{"formula": "Sr3O2I2", "sg": "C2/m, No. 12", "xc": "r²SCAN+rVV10", "energy separation ΔE to the next valence band [eV]": 0.30}
{"formula": "WMn4Ru", "sg": "F-43m, No. 216", "xc": "r2SCAN", "atomic volume [Å3/atom]": 12.6}